First-principles data

MgZnSe2 [P-4m2], interstitial Ar, an ordered alloy
functional: HSE06 hybrid DFT
shortest Ar–Zn bond length, q = +2: 2.74 Å
shortest Ar–Mg bond length, q = 0: 2.52 Å